Computed values

Q: What does DD-PBE0 on HSE06 geometries give for a lanthanum atom occupying a hafnium lattice site paired with a tantalum atom occupying a hafnium lattice site (LaHf–TaHf) in ferroelectric orthorhombic HfO<sub>2</sub> (charge -1, spin 1/2, about C1 symmetry, nucleus: Hf with 7 O at 2.04 to 2.24 Å, 3.51 Å from the atom with the most spin) (remark: hardly checked against measurements for such a metal; the electron may be partly the host's own; the isotropic part lacks core polarization)?
A: The isotropic ¹⁷⁷Hf hyperfine coupling a is 19.2 MHz and the axial ¹⁷⁷Hf hyperfine coupling b (A∥ = a + 2b) is 0.72 MHz.